wurtzite GaN [P6₃mc, no. 186], B_Ga–Mn_Ga complex, net charge +2, S = 1 spin state, roughly Cs-symmetric
functional: r²SCAN on HSE06 geometries
summed spin population Σρ(B): 0.00 electrons
summed spin population Σρ(Ga): 0.10 electrons
summed spin population Σρ(Mn): 1.93 electrons
summed spin population Σρ(N): -0.03 electrons

β-Si3N4(0001) with 6.0 OH and 6.0 NH per nm², after adsorbing 1.3 HCl per nm², 1.50 nm² cell
functional: r²SCAN+rVV10
remark: a rebuilt layer, which a real surface needn't reach; the starting surface has a lower form
VBM of the upper half of the slab vs. vacuum: -6.80 eV
conduction band minimum of the slab's upper half relative to vacuum: -1.52 eV

vanadium interstitial in amorphous NbN, relaxed from the largest voids, site-averaged
functional: DFT-r2SCAN
remark: this method missed its lab check; a learned potential made the glass; the electronic state varies in some hops; the glass settled further at some sites; other atoms move most in some hops; some hops don't start from their lowest state; single hops understate the barrier to diffusion
lowest single-hop migration barrier: 1.74 eV
E_sol at the TS of the minimum-barrier hop (vs. bulk V): 1.20 eV

cubic intermetallic Al₃Sc [Pm3̄m, no. 221], Ta randomly substituted for Sc, concentration 48% on the scandium sublattice, 12.0 per 100 sites overall
functional: DFT-PBEsol
D_calc: 4.88 g/cm³
volume change relative to the perfect crystal with the same number of lattice sites (uncertainty at least 0.5 percentage points): -4.0 %

Ir in place of one Ru atom in the top plane of the Ru(10-11) surface
functional: RPBE on rescaled rev-vdW-DF2 geometries
remark: the same calculation in rev-vdW-DF2 missed its lab check on pure metals
substitution energy of Ir for Ru relative to bulk Ir and bulk Ru: -0.40 eV
energy of the impurity at this site relative to the same kind of site 4.4 Å deep (negative means more stable here): -0.17 eV

amorphous In-Ga-Zn oxide (In:Ga:Zn = 3:1:1), O atom (bonded to 3 In and 1 Ga; 3.30 Å from the defect) at an O vacancy (charge +2; the missing O was bonded to 2 In and 1 Ga; nearest metals Ga at 2.1 Å, In at 2.2 Å, In at 2.3 Å, In at 3.1 Å and Zn at 3.4 Å)
functional: LAK on r²SCAN geometries
remark: such values missed their lab check; a learned potential made the glass
NQCC C_Q for ¹⁷O: 2.70 MHz

ordered Hf₀.₅Zr₀.₅O₂ [Pc, no. 7], Ta_Hf–V_O complex, polar orthorhombic phase, alternating Hf/Zr (001) layers, charge state -3, O site coordinated by 2 Zr (2.04–2.16 Å) and 1 Hf (2.13 Å)
functional: DFT-r2SCAN
remark: such values missed their lab check
initial-state chemical shift of the oxygen 1s binding energy for one atom 4.9 Å from the centre of the defect, referenced to the perfect lattice: -0.57 eV
initial-state chemical shift of the oxygen 1s binding energy for one atom 5.3 Å from the centre of the defect, referenced to the perfect lattice: -0.58 eV

4H-SiC, F_C–Sc_Si complex, lowest-energy configuration for each charge state
functional: DFT-HSE06
remark: its two charges lie on unlike sites or axes; a charge isn't stable at this strain; not checked against measurements
thermodynamic transition level ε(+1/0) relative to the valence band maximum under -2% biaxial strain in the (001) plane: 1.098 eV

clean Cu₂O(111) surface, F atom (in C2F3O2; bonded to C; one of 3 alike) of reacted CF3COOH (split into C2F3O2 (on Cu) and H (on O)), 0.81 nm⁻² coverage
functional: r²SCAN ΔSCF on r²SCAN+rVV10 geometries
remark: not checked against measurements; another termination may be more stable; the surface is metastable, as it has a lower form; includes a rearrangement of the slab; other products may be lower; less sure, as electrons probably drifted into a level that the hole pulls down
F 1s core-electron binding energy shift (ΔCEBE) relative to F bound to C in an isolated CF₃COOH molecule: -1.74 eV
electronic relaxation part of the fluorine 1s XPS shift, referenced to F attached to C in CF₃COOH vapour: -1.15 eV

N vacancy near the heterointerface of Al₀.₂₅Ga₀.₇₅N grown pseudomorphically on GaN(0001), 0.9 Å into the GaN from interface 2, the N face, (000-1), of GaN against Al0.25Ga0.75N, total charge +2, reaction: H in the N vacancy → the vacancy + H on a nearby anion
functional: DFT-HSE06
remark: one path at one site in one model; not checked against measurements
forward energy barrier: 2.29 eV
Ea,rev: 0.89 eV
ΔE = E_final − E_initial: 1.40 eV

hexagonal Co [P6₃/mmc, no. 194], under (0001)[21̄1̄0] shear, all other stress components relaxed
functional: DFT-PBEsol
volumetric strain at a shear strain of 1.4%: 0.0 %
volumetric strain at a shear strain of 3.5%: 0.1 %
volumetric strain at a shear strain of 7%: 0.3 %
volumetric strain at a shear strain of 10.5%: 0.6 %

amorphous Ga-Zn oxide (Ga:Zn = 1:5), Zn atom (bonded to 4 O at 1.93 to 2.08 Å), defect-free, quenched sample 7
functional: r²SCAN with semicore states
remark: such values missed their lab check; a learned potential made the glass
electric quadrupole interaction constant C_Q(⁶⁷Zn): 30.1 MHz

initially clean SrO-terminated tetragonal SrTiO₃(001) slab with 7.4 HCl per square nanometre adsorbed, removal of one surface atom as H2O(g), surface unit cell of 1.21 nm²
functional: RPBE//r²SCAN+rVV10
remark: not checked against measurements; a rebuilt layer, which a real surface needn't reach; an upper bound
energy required for removal at the least strongly held site found, any ligands being taken from the surface: 0.68 eV

gaseous GeH2, name: germylene
functional: binary-encounter-Bethe (BEB) theory on G0W0 levels//ωB97X-D3(BJ)
remark: not checked against measurements
position of the maximum in the electron ionisation cross-section: 51 eV

In-Zn-O in the amorphous phase (In:Zn at. ratio 5:1), O atom (neighbours Zn at 1.95 Å (which has 3 O), In at 2.08 Å (5 O), In at 2.11 Å (6 O), In at 2.34 Å (6 O); 2.98 Å from the defect) at interstitial H (charge -1; as H on metal; nearest metals Zn at 1.7 Å, In at 2.2 Å, In at 2.4 Å, Zn at 3.1 Å and In at 3.1 Å)
functional: DFT-r2SCAN
remark: such values missed their lab check; a learned potential made the glass; usually not the lowest form at this charge; includes a lasting rearrangement of the glass
NQCC C_Q for ¹⁷O: 1.67 MHz
η (EFG): 0.75

transition state for the gas-phase silylation reaction SiH₃N(CH₃)₂ + Si₂Cl₆ → CH₃N(CH₃)SiH₂SiCl₃ + SiHCl₃, singlet pathway
functional: ωB97X-D3(BJ)
Si-H distance (breaking bond): 1.77 angstrom
MBO of the breaking Si–H bond: 0.28
breaking Si–Si bond length: 2.77 angstrom
Mayer bond index of the cleaving Si–Si bond: 0.42
forming Si–Si bond length: 2.69 angstrom
MBO of the forming Si–Si bond: 0.44

In-Ga-O in the amorphous phase (In:Ga at. ratio 1:2), O atom (of a hydroxyl; neighbours Ga at 1.90 Å (which has 4 O), Ga at 2.15 Å (6 O), In at 2.59 Å (5 O); H at 0.986 Å; 0.99 Å from the defect) at interstitial H (charge +1; as a hydroxyl; nearest metals Ga at 2.3 Å, Ga at 2.7 Å, In at 2.7 Å, Ga at 2.8 Å and Ga at 2.9 Å)
functional: LAK with a full core hole on r²SCAN geometries
remark: such values missed their lab check; a learned potential made the glass; includes a lasting rearrangement of the glass
defect-induced shift of the same atom's O K-edge onset: 1.72 eV
ΔE_centroid (O K-edge XAS, relative to the same atom without the defect): 1.17 eV

otherwise H-covered InN(0001), reaction CH3* + H* → CH2* + H2(g) (elimination from an adsorbed fragment; the group's H leaves with the other site's H) at two neighbouring top atoms (In-CH3 and In-H), H on three top atoms in four, 1.30 nm² cell
functional: ωB97M-V//r²SCAN+rVV10
remark: not checked against measurements
Ea: 2.49 eV
energy barrier of the reverse surface reaction, from adsorbed products: 0.90 eV

Cu(111) (clean surface), Ni atom (bonded to 4 C, and to 3 Cu of the surface) of intact adsorbed Ni(CO)4, 1.14 nm⁻² coverage
functional: RPBE ΔSCF on r²SCAN+rVV10 geometries
remark: its lab check passed, but had no case like this; its calibration, in a metal, may not carry over; less sure for a transition metal in a compound
Ni 2p3/2 BE (vs. EF, one-point calibration to experiment): 854.25 eV

fluorine-terminated bixbyite-type Y₂O₃(111) with a F surface density of 3.1 nm⁻², reaction Y* + 3 F* + 2 SiH4(g) → Y vacancy + YH2F(g) + 2 SiH3F(g) at a top Y atom (originally bonded to 3 O and 3 F), surface unit cell of 1.94 nm²
functional: r²SCAN+rVV10
remark: this method missed its lab check on which materials etch
energy change of the overall reaction per etched atom: 11.32 eV

amorphous InGaZnO₄ surface model (OH coverage = 6.9 nm⁻²), band of the skeletal bend at C bonded to three C and N (mixed with the rock of CH3 bonded to C; the 2nd highest in wavenumber of 3 such; one mode per cell) at the reacting site before the step O-SiH2(NHtBu)* + H2O → O-SiH2(OH)* + tBuNH2 (earlier: SiH2(NHtBu)2 binds at O-H and loses NHtBu as tBuNH2), 1.2 nm² supercell
functional: r²SCAN+rVV10
remark: not checked against measurements; one small patch, and a learned potential made the glass
infrared intensity per cell for polarization perpendicular to the surface: 0.0 km/mol

triclinic ordered GeSe₀.₂₅S₀.₇₅ [P1̄, no. 2], point defect Sb_Ge, chemically ordered alloy, 2i position with 3 sulfur neighbours averaging 2.44 Å away, growth most favourable to incorporation there, antimony and germanium chemical potentials of 0 and 0 eV with respect to their elemental values
functional: r²SCAN+rVV10 with HSE06 band edges
remark: not checked against measurements
charge-state +1 formation energy (EF at the VB maximum): -0.22 eV
charge-state 0 formation energy (EF at the VB maximum): 1.25 eV
charge-state -1 formation energy (EF at the VB maximum): 2.13 eV
defect formation enthalpy with the Fermi energy at midgap: 0.59 eV

α-Al2O3 [R-3c], C on Al's site next to Ga on Al's site, in its lowest form at each charge
functional: DFT-HSE06
remark: not checked against measurements
charge-state +3 relaxation volume, Fermi level pinned to the valence band edge: 8.9 Å³
relaxation volume for q = +3, EF at the CBM: 33.6 Å³

hydroxylated monoclinic ZrO₂ (1̄11) facet with 4.5 μ-OH groups per nm², F atom (bonded to C; accepting an H bond from O; one of 3 alike) of intact adsorbed hexafluorobutadiene, 0.75 nm⁻² coverage
functional: HSE06 ΔSCF on r²SCAN+rVV10 geometries
remark: not checked against measurements; less sure, as electrons probably drifted into a level that the hole pulls down
F 1s binding energy shift with respect to the mean F bonded to C in the free C₄F₆ molecule (3 atoms): -2.63 eV